{"compound": "trigonal AlGaPAs (11-20)", "space_group": "P3m1", "system": "7.9 Å thick", "method": "r2SCAN meta-GGA", "mean NN distance [Å]": 2.358, "separation of the film's two opposite outermost atomic planes [Å]": 6.462, "minimum distance between any two atoms [Å]": 2.291}
{"compound": "rhombohedral Zn3GeO4 (11-20)", "space_group": "R3m", "system": "6.8 Å thick", "method": "GGA-PBE", "mean NN distance [Å]": 1.909, "separation of the film's two opposite outermost atomic planes [Å]": 5.577, "minimum distance between any two atoms [Å]": 1.829}
{"compound": "phi-In2Ag (101)", "space_group": "I4/mcm", "system": "4.5 Å thick", "method": "GGA-PBE", "mean NN distance [Å]": 2.913, "separation of the film's two opposite outermost atomic planes [Å]": 3.259, "minimum distance between any two atoms [Å]": 2.907}
{"compound": "orthorhombic titanium monosilicide (010)", "space_group": "Cmmm", "system": "12.6 Å thick", "method": "GGA-PBE", "mean NN distance [Å]": 2.641, "separation of the film's two opposite outermost atomic planes [Å]": 10.61, "minimum distance between any two atoms [Å]": 2.640}
{"compound": "orthorhombic silicon phosphide", "space_group": "Cmc2_1", "system": "2D sheet, layer number N = 1", "method": "PBE+D3(BJ)", "mean NN distance [Å]": 2.265, "vertical distance between the top and bottom atoms [Å]": 4.734, "a-axis length [Å]": 3.503, "b-axis lattice constant [Å]": 20.27}
{"compound": "orthorhombic NiCo2Fe3 (010)", "space_group": "Cmmm", "system": "11.7 Å thick", "method": "GGA-PBE", "mean NN distance [Å]": 2.431, "separation of the film's two opposite outermost atomic planes [Å]": 9.878, "minimum distance between any two atoms [Å]": 2.361}
{"compound": "orthorhombic Ni2Pd4Si3 (010)", "space_group": "Amm2", "system": "10.6 Å thick", "method": "GGA-PBEsol", "mean NN distance [Å]": 2.338, "separation of the film's two opposite outermost atomic planes [Å]": 9.367, "minimum distance between any two atoms [Å]": 2.269}
{"compound": "Ga5P4Sb", "space_group": "Imm2", "system": "(100) surface, 6.0 Å film", "method": "GGA-PBE", "mean NN distance [Å]": 2.398, "separation of the film's two opposite outermost atomic planes [Å]": 4.922, "minimum distance between any two atoms [Å]": 2.348}
{"compound": "SrFePdGe2", "space_group": "I-4m2", "system": "(100) surface, 6.4 Å film", "method": "GGA-PBEsol", "mean NN distance [Å]": 2.548, "separation of the film's two opposite outermost atomic planes [Å]": 4.454, "minimum distance between any two atoms [Å]": 2.322}
{"compound": "monoclinic HfNbSe2Te2", "space_group": "P2/m", "system": "2D sheet, layer number N = 1", "method": "rev-vdW-DF2", "mean NN distance [Å]": 2.698, "vertical distance between the top and bottom atoms [Å]": 3.801, "a-axis length [Å]": 3.677, "b-axis lattice constant [Å]": 6.353}
{"compound": "ZrTi2N3", "space_group": "I4/mmm", "system": "(110) surface, 8.7 Å film", "method": "GGA-PBEsol", "mean NN distance [Å]": 2.050, "separation of the film's two opposite outermost atomic planes [Å]": 6.746, "minimum distance between any two atoms [Å]": 1.965}
{"compound": "Al2SeS", "space_group": "P63mc", "system": "sheet, 1 layer", "method": "PBE+D3(BJ)", "mean NN distance [Å]": 2.386, "vertical distance between the top and bottom atoms [Å]": 4.826, "a-axis length [Å]": 3.640}
{"compound": "monoclinic HfSSe", "space_group": "P2_1/m", "system": "2D sheet, 2 monolayers", "method": "PBE+D3(BJ)", "mean NN distance [Å]": 2.575, "vertical distance between the top and bottom atoms [Å]": 9.228, "average spacing between adjacent layers [Å]": 6.005}
{"compound": "monoclinic wolframite scandium niobate (001)", "system": "5.1 Å thick", "method": "r2SCAN meta-GGA", "mean NN distance [Å]": 1.895, "separation of the film's two opposite outermost atomic planes [Å]": 4.191, "minimum distance between any two atoms [Å]": 1.808}
{"compound": "orthorhombic NiPtCoMn (110)", "space_group": "Pmm2", "system": "4.3 Å thick", "method": "GGA-PBEsol", "mean NN distance [Å]": 2.428, "separation of the film's two opposite outermost atomic planes [Å]": 2.295, "minimum distance between any two atoms [Å]": 2.354}
{"compound": "W2Se3S", "space_group": "Cm", "system": "sheet, 1 layer", "method": "PBE+D3(BJ)", "mean NN distance [Å]": 2.472, "vertical distance between the top and bottom atoms [Å]": 3.459, "a-axis length [Å]": 6.503, "b-axis lattice constant [Å]": 11.27}
{"compound": "wurtzite InN", "space_group": "P63mc", "system": "(11-20) surface, 5.4 Å film", "method": "GGA-PBE", "mean NN distance [Å]": 2.114, "separation of the film's two opposite outermost atomic planes [Å]": 3.673, "minimum distance between any two atoms [Å]": 2.086}
{"compound": "rhombohedral potassium hexafluorobromate (11-20)", "space_group": "R-3", "system": "11.3 Å thick", "method": "GGA-PBEsol", "mean NN distance [Å]": 1.999, "separation of the film's two opposite outermost atomic planes [Å]": 10.66, "minimum distance between any two atoms [Å]": 1.849}
{"compound": "Sn4Te3S3Se2", "system": "sheet", "method": "GGA-PBEsol", "mean NN distance [Å]": 2.694, "vertical distance between the top and bottom atoms [Å]": 3.762, "a-axis length [Å]": 3.750, "b-axis lattice constant [Å]": 13.44, "mean S–neighbor distance (3 nearest neighbors) [Å]": 2.594, "mean Te–neighbor distance (3 nearest neighbors) [Å]": 2.912}
{"compound": "half-Heusler YNiBi", "space_group": "F-43m", "system": "(110) surface, 9.0 Å film", "method": "GGA-PBEsol", "mean NN distance [Å]": 2.650, "separation of the film's two opposite outermost atomic planes [Å]": 7.110, "minimum distance between any two atoms [Å]": 2.549}
{"compound": "monoclinic AlGaInP3 (010)", "space_group": "Cm", "system": "5.9 Å thick", "method": "GGA-PBEsol", "mean NN distance [Å]": 2.370, "separation of the film's two opposite outermost atomic planes [Å]": 4.508, "minimum distance between any two atoms [Å]": 2.312}
{"compound": "monoclinic TiZrSe4", "space_group": "P2/m", "system": "2D sheet, layer number N = 1", "method": "PBE+D3(BJ)", "mean NN distance [Å]": 2.592, "vertical distance between the top and bottom atoms [Å]": 3.208, "a-axis length [Å]": 3.625, "b-axis lattice constant [Å]": 6.283}
{"compound": "Pb3GeSn2", "space_group": "P3m1", "system": "(11-20) surface, 9.5 Å film", "method": "GGA-PBE", "mean NN distance [Å]": 2.863, "separation of the film's two opposite outermost atomic planes [Å]": 8.209, "minimum distance between any two atoms [Å]": 2.766}
{"compound": "cassiterite (tin dioxide)", "system": "(100) slab, 9.6 Å thick", "method": "GGA-PBE", "mean NN distance [Å]": 2.051, "separation of the film's two opposite outermost atomic planes [Å]": 9.384, "minimum distance between any two atoms [Å]": 2.021}
{"compound": "orthorhombic platinum silicide (001)", "space_group": "Pnma", "system": "5.9 Å thick", "method": "GGA-PBEsol", "mean NN distance [Å]": 2.407, "separation of the film's two opposite outermost atomic planes [Å]": 4.853, "minimum distance between any two atoms [Å]": 2.385}
{"compound": "tetragonal Ni4LuP2 (001)", "space_group": "P4_2/mnm", "system": "3.5 Å thick", "method": "GGA-PBEsol", "mean NN distance [Å]": 2.241, "separation of the film's two opposite outermost atomic planes [Å]": 2.021, "minimum distance between any two atoms [Å]": 2.159}
{"compound": "Cd3Se2Te", "space_group": "P3m1", "system": "(11-20) surface, 6.6 Å film", "method": "GGA-PBEsol", "mean NN distance [Å]": 2.625, "separation of the film's two opposite outermost atomic planes [Å]": 5.071, "minimum distance between any two atoms [Å]": 2.575}
{"compound": "bcc iron (111)", "space_group": "Im-3m", "system": "8.9 Å thick", "method": "GGA-PBEsol", "mean NN distance [Å]": 2.357, "separation of the film's two opposite outermost atomic planes [Å]": 7.860, "minimum distance between any two atoms [Å]": 2.318}
{"compound": "rhombohedral potassium metaantimonate (11-20)", "space_group": "R-3", "system": "5.4 Å thick", "method": "GGA-PBEsol", "mean NN distance [Å]": 2.058, "separation of the film's two opposite outermost atomic planes [Å]": 5.294, "minimum distance between any two atoms [Å]": 1.856}
{"compound": "AlN", "space_group": "F-43m", "system": "(110) surface, 6.2 Å film", "method": "GGA-PBE", "mean NN distance [Å]": 1.838, "separation of the film's two opposite outermost atomic planes [Å]": 4.664, "minimum distance between any two atoms [Å]": 1.800}
{"compound": "orthorhombic AlCuMn2 (110)", "space_group": "Pmmm", "system": "8.6 Å thick", "method": "GGA-PBEsol", "mean NN distance [Å]": 2.550, "separation of the film's two opposite outermost atomic planes [Å]": 6.663, "minimum distance between any two atoms [Å]": 2.523}
{"compound": "L12 PtFe3", "space_group": "Pm-3m", "system": "(111) surface, 4.3 Å film", "method": "GGA-PBE", "mean NN distance [Å]": 2.601, "separation of the film's two opposite outermost atomic planes [Å]": 2.156, "minimum distance between any two atoms [Å]": 2.588}